At the r²SCAN+rVV10 level, Hg2GeSiP4 (space group I-42m) shows a crystal density of 6.02 g cm⁻³, a signed distance to the hull of all other phases (positive above) of 91 meV per atom, an energy of cohesion of 3.05 eV atom⁻¹ and a N(E<sub>F</sub>) of 0.01 per eV per atom.

At the r²SCAN+rVV10 level, tetragonal Mg<sub>2</sub>Ti<sub>7</sub>C<sub>7</sub>O<sub>2</sub> (space group No. 139) shows a crystal density of 4.62 g cm⁻³, a signed distance to the hull of all other phases (positive above) of 64 meV per atom, an energy of cohesion of 6.82 eV atom⁻¹ and a N(E<sub>F</sub>) of 0.10 per eV per atom.

According to r2SCAN, cubic In<sub>3</sub>As<sub>5</sub>O<sub>12</sub> (space group No. 217) has a crystal density of 5.56 g cm⁻³, a signed distance to the hull of all other phases (positive above) of 20 meV per atom and an energy of cohesion of 4.25 eV atom⁻¹.

According to r2SCAN, tetragonal KAu<sub>3</sub>Ga<sub>4</sub> (space group No. 123) has a crystal density of 8.89 g cm⁻³, a signed distance to the hull of all other phases (positive above) of 32 meV per atom, an energy of cohesion of 3.08 eV atom⁻¹ and a N(E<sub>F</sub>) of 0.34 per eV per atom.

At the r2SCAN level, hexagonal Tl<sub>2</sub>Nb<sub>3</sub>HS<sub>6</sub> (space group No. 193) shows a crystal density of 5.99 g cm⁻³, a signed distance to the hull of all other phases (positive above) of 11 meV per atom, an energy of cohesion of 4.67 eV atom⁻¹ and a N(E<sub>F</sub>) of 0.13 per eV per atom.

At the r2SCAN level, cubic ordered Ga<sub>0.25</sub>Al<sub>0.75</sub>As (space group No. 215) shows a crystal density of 4.09 g cm⁻³, a signed distance to the hull of all other phases (positive above) of 3 meV per atom and an energy of cohesion of 3.72 eV atom⁻¹.

According to r2SCAN, HfGeO4 (space group I41/a) has a crystal density of 8.44 g cm⁻³, a signed distance to the hull of all other phases (positive above) of -18 meV per atom and an energy of cohesion of 6.43 eV atom⁻¹.

At the r²SCAN+rVV10 level, triclinic TcTe<sub>7</sub>S<sub>4</sub>O<sub>28</sub> (space group No. 1) shows a crystal density of 4.58 g cm⁻³, a signed distance to the hull of all other phases (positive above) of 15 meV per atom and an energy of cohesion of 4.19 eV atom⁻¹.

At the r²SCAN+rVV10 level, orthorhombic Rb<sub>2</sub>PtSe<sub>2</sub> (space group No. 71) shows a crystal density of 6.06 g cm⁻³, a signed distance to the hull of all other phases (positive above) of -93 meV per atom and an energy of cohesion of 3.69 eV atom⁻¹.

According to r2SCAN, SnGeO4 (space group P21/c) has a crystal density of 6.65 g cm⁻³, a signed distance to the hull of all other phases (positive above) of 35 meV per atom and an energy of cohesion of 4.89 eV atom⁻¹.

According to r²SCAN+U, NiTi2O5 (space group Cmcm) has a crystal density of 4.29 g cm⁻³ and a signed distance to the hull of all other phases (positive above) of 34 meV per atom.

At the r2SCAN level, tetragonal LiHf<sub>4</sub>Ta<sub>14</sub>Re<sub>16</sub>Bi<sub>4</sub> (space group No. 123) shows a crystal density of 16.44 g cm⁻³, a signed distance to the hull of all other phases (positive above) of 25 meV per atom, an energy of cohesion of 7.31 eV atom⁻¹ and a N(E<sub>F</sub>) of 0.32 per eV per atom.